With PBEsol, we obtain for TaPt2Al3 (P4/mmm) an enthalpy of formation of -0.7 eV per atom.
With PBEsol, we obtain for Fe2MnSi (Fm-3m) (-1.5% biaxial strain in the (001) plane) an electronic density of states near the Fermi level (within about 0.2 eV) of 0.889 states/eV per atom, an average vF of 1.388 10⁵ m/s, a spin polarization near EF of 96.48 %, a largest atomic spin magnetic moment of 2.330 Bohr magnetons, a strain energy of 0.477 meV per atom and a mean biaxial stress (tension positive) of -1.438 GPa.
With r2SCAN, we obtain for Mo2WO6 (C222) an electronic density of states near the Fermi level (within about 0.2 eV) of 0.636 states/eV per atom.
With HSE06, we obtain for Pb2SrTe3 (P-3m1) a cell volume per atom of 36 Å3/atom.
With HSE06, we obtain for Fe3As2O8 (P-1) (+1% biaxial strain in the (001) plane) a first-shell As bond distance (max.) of 1.705 angstrom and a strain perpendicular to the (001) plane of -0.834 %.
With PBEsol, we obtain for rhodochrosite (MnCO3) (R-3c) (+1% uniaxial strain along [0001]) (remark: doubtful) a harmonic mean of the directional hole effective masses of 3.161 m0.
With SCAN+rVV10, we obtain for In3NAs2 (P3m1) (at 4 GPa) an electronic density of states near the Fermi level (within about 0.4 eV) of 0.103 states/eV per atom.
Calculations on Ta5ZrC4 (P3m1) with HSE06 yield a cell volume per atom of 14 Å3/atom.